r2SCAN+rVV10 gives Mg2Sc2Te5 (P-3m1) a formation enthalpy of -1.05 eV atom⁻¹. r2SCAN+rVV10 predicts that molybdenum diphosphide (P6_3/mmc) has a crystallographic density Dx of 5.35 g cm⁻³ and a cohesive energy per atom of 4.89 eV atom⁻¹.